Calculated properties

rock-salt SrSe (Fm-3m)
functional: r2SCAN
calculated band gap: 2.65 eV
experimental value: optical gap = 3.73 eV (NaCl type, 300 K, absorption edge)

ScGa₂BN₄ (No. 156)
functional: LDA
calculated band gap: 2.08 eV

Mg₃H₄O₅ (No. 164), +2% uniaxial strain along [1-100]
functional: rev-vdW-DF2
volume: 8.4 Å³/atom

Sc₃InAl₂N₆ (No. 38), on the lattice of Sc3GaAl2N6
functional: HSE06
calculated band gap: 2.72 eV

WMo3S8 (Imm2), +1.5% uniaxial strain along [100]
functional: GFN1-xTB (tight binding)
electron effective mass: 0.81 m_e

Si₃C (No. 115), +2.4% biaxial strain in the (001) plane
functional: SevenNet-0 (machine-learned potential)
remark: doubtful: it relaxed to a cell whose proportions differ from the given one's by over 8%
lowest optical phonon at the zone centre (negative if imaginary): 224.0 cm⁻¹

SnTiSe₄, isolated sheet
functional: revPBE
work function: 5.64 eV

YSc₂InN₄ (No. 25), +2.4% biaxial strain in the (001) plane
functional: PBE
longest distance from In to its first shell of neighbours: 2.439 Å
strain normal to the (001) plane: -1.169 %

RbAuSe (No. 63)
functional: PBEsol
calculated smallest direct gap: 1.946 eV

HfTi₂GeO₈ (No. 44)
functional: PBE+U
electron effective mass: 0.80 m_e

LaY (No. 187), at 8 GPa
functional: LDA
change in volume: -15.31 %

ordered Ta₀.₅Nb₀.₅ (No. 65), on the lattice of TaW
functional: PBE
lowest optical phonon at the zone centre (negative if imaginary): 121.9 cm⁻¹